According to DFT-HSE06, ordered MoSnSe2.5S1.5 [Pm] (remark: doubtful: it includes the strain energy of another functional's geometry) has an E_mix (ref. MoSnS4 and MoSnSe4, both Pmmn) of -7.254 meV per atom.
According to PET-OMAD-S (machine-learned potential), ordered MoSnSe3.5S0.5 [Pm] (remark: doubtful: it includes the strain energy of another functional's geometry) has an E_mix (ref. MoSnS4 and MoSnSe4, both Pmmn) of 1.739 meV per atom.